When Ti(NH2)Cp2 adsorbed on N/Ti-terminated TiN(100) is calculated with rev-vdW-DF2, the nearest surface N distance from adsorbate Ti is 2.02 Å, the nearest-neighbor distance from adsorbate Ti to surface Ti is 2.85 Å, the nearest surface Ti distance from adsorbate C is 2.42 Å, the nearest surface Ti distance from adsorbate N is 2.15 Å, the d_max(C-C) within the adsorbate is 1.47 Å and the r_max(Ti–C), adsorbate-internal bonds is 2.43 Å.